orthorhombic AgKO₂ (Pmmm), -3% (001) biaxial strain / SCAN / volume 14.9 Å³/atom
trigonal Hg₄Cd₂S₃Se₃ (P3m1) / DFT-PBEsol / volume 27.0 Å³/atom